{"compound": "SnGe13", "space_group": "Cm", "method": "DFT-LDA", "volume per atom [Å³ per atom]": 22.6}
{"compound": "CdZnSnO4", "space_group": "Pmma", "system": "+1.6% biaxial strain in the (001) plane", "method": "DFT (PBE)", "volume per atom [Å³ per atom]": 13.6}
{"compound": "hexagonal perovskite CsMgCl3", "system": "under uniaxial strain of +0.75% in the [0001] direction", "method": "PET-MAD-S 1.6 (machine-learned potential)", "volume per atom [Å³ per atom]": 28.8}
{"compound": "RuNbN2", "space_group": "P4/mmm", "system": "pressurized to 12 GPa", "method": "PET-MAD-S 1.6 (machine-learned potential)", "volume per atom [Å³ per atom]": 9.9}